tetragonal Sc3Ir2Pt [P4/mmm] was studied in r2SCAN meta-GGA, where its interband ε2 at 3 eV equals 6.7 and its interband ε2 at 5 eV equals 17. Within r2SCAN meta-GGA, the 193Ir Mössbauer spectrum of orthorhombic NiIrGe [Pnma] is found to have an Ir IS vs. Ir metal of -0.59 mm/s. Ag2Mo2O7 [P-1] was studied in r2SCAN meta-GGA, where its electron occupation of the 4d subshell per silver atom equals 9.8, its occupied Ag 4d band centre relative to the VBM equals -1.93 eV, its electron occupation of the 4d subshell per molybdenum atom equals 3.4, its occupied Mo 4d band centre relative to the VBM equals -5.13 eV, its electron occupation of the 2p subshell per oxygen atom equals 4.8 and its occupied O 2p band centre relative to the VBM equals -3.65 eV. SrGeF6 [Fm-3m] was studied in r2SCAN meta-GGA, where its bandgap pressure coefficient αP equals 88.1 meV/GPa, its calculated band-gap deformation potential dE_g/d ln V equals -4.87 eV, its calculated change in the smallest direct energy gap per unit volumetric strain equals -4.87 eV and its modulus of hydrostatic compression equals 55.3 GPa. trigonal KNaTiBr6 [P312] was studied in r²SCAN+rVV10, where its formation enthalpy equals -1.55 eV per atom. Within r2SCAN meta-GGA, monoclinic Ca2PdAg6 [C2/m] is found to have an average QTAIM atomic volume of Ca of 14.1 Å3, an average QTAIM atomic volume of Pd of 24.4 Å3 and an average QTAIM atomic volume of Ag of 21.4 Å3. Within r2SCAN meta-GGA, YCuW2O8 [P-1] is found to have a NN W–O separation of 1.77 Å, a NN Cu–O separation of 1.83 Å and a NN Y–O separation of 2.27 Å. Within r²SCAN+U+rVV10, triclinic InV(BF4)F2 [P1] is found to have a B/G of 1.88, a speed of sound (longitudinal) of 2.54 km/s, a transverse wave speed cT of 1.42 km/s, a mean sound speed of 1.58 km/s, a Debye temperature of 188 K and a κL,min of 0.48 W/mK.